Computed values

We ran DFT-PBE on In (space group R-3m) and found that its energy relative to the bcc structure is -8.15 meV/atom.